Calculated properties

When Y-site Zn in cubic Y2O3 (#206) (Y site, CN = 6 (O), d_avg = 2.28 Å, M = 2 μB (q = +1), 1 μB (q = 0)) is calculated with DFT-r2SCAN (remark: the same atoms are lower as another defect; the host also self-traps holes; from an extrapolated curve; such barriers missed their lab check, and real ones can be far lower), the classical hole-capture energy barrier from the crossing of the configuration-coordinate curves, initial charge 0 is 0.07 eV and the ΔE_b for h⁺ capture (Marcus), initial charge state 0 is 0.07 eV.